With DFT-PBEsol, we obtain for Sc2Ti2Ni8AlGa3 (Cm) a density of states within about 0.4 eV of the Fermi energy of 0.699 states/eV per atom and a ΔH_mix relative to ScTiNi4Al2 (P-6m2) and ScTiNi4Ga2 (P-6m2) of -0.344 meV atom⁻¹.
With DFT-PBEsol, we obtain for a neutral vacant Ag site (next to 8 Ag, 2 Mg and 4 Y) in MgY2Ag5 (I4/mmm) (supercell of 32 atoms) a density of states within about 0.4 eV of the Fermi energy of 0.569 states/eV per atom.
With r2SCAN-L, we obtain for Co3BSn (Pm-3m) a density of states within about 0.4 eV of the Fermi energy of 0.809 states/eV per atom.
Calculations on Mg5Ag4Cu (P4/mmm) with r2SCAN+D4 yield a density of states within about 0.4 eV of the Fermi energy of 0.263 states/eV per atom.
Calculations on a Zn atom occupying a Pd lattice site in La4PdAg3 (P4/mmm) (site fraction 1/4) with HSE12 yield a density of states within about 0.4 eV of the Fermi energy of 0.622 states/eV per atom.
Calculations on a neutral vacant N site in Hf2Ti2C3N (R-3m) (supercell of 32 atoms) with rev-vdW-DF2 yield a density of states within about 0.4 eV of the Fermi energy of 0.247 states/eV per atom.
With DFT-PBEsol, we obtain for an Ag atom occupying a Cd lattice site (site 1 of 2) in Ba2Cd2Sb3 (C2/m) (12.5% Ag substitution) a density of states within about 0.4 eV of the Fermi energy of 0.286 states/eV per atom.
With SOGGA, we obtain for a Cd atom occupying an In lattice site in Mg2Y3In (P-3m1) (16.7% Cd substitution) a density of states within about 0.4 eV of the Fermi energy of 0.899 states/eV per atom.
With AM05, we obtain for Zr6RuSe2 (P-62m) a density of states within about 0.4 eV of the Fermi energy of 0.779 states/eV per atom.
With DFT (r2SCAN), we obtain for CaScCu2Ge2 (P-3m1) a density of states within about 0.4 eV of the Fermi energy of 0.343 states/eV per atom.
With DFT-PBEsol, we obtain for a neutral Si-on-Cu antisite defect in La2CuZnSi2 (P-6m2) (supercell of 24 atoms) a density of states within about 0.4 eV of the Fermi energy of 0.578 states/eV per atom.
Calculations on a Sn atom occupying a P lattice site (8-fold site) in α-tungsten diphosphide (site fraction 1/24) with DFT-PBEsol yield a density of states within about 0.4 eV of the Fermi energy of 0.319 states/eV per atom.
With EV93, we obtain for LaAu7Zn5 (C2) a density of states within about 0.4 eV of the Fermi energy of 0.355 states/eV per atom.
With DFT-PBEsol, we obtain for Pu2TaRh9 (P-3m1) a density of states within about 0.4 eV of the Fermi energy of 2.635 states/eV per atom.
Calculations on O substituting for F (2-fold site) in AgBF5 (P4/n) (2.5% O) with DFT (LDA) yield a density of states within about 0.4 eV of the Fermi energy of 0.202 states/eV per atom.
With BEEF-vdW, we obtain for a neutral O interstitial in CoPdSb2 (P-3m1) (36-atom cell) a density of states within about 0.4 eV of the Fermi energy of 0.576 states/eV per atom.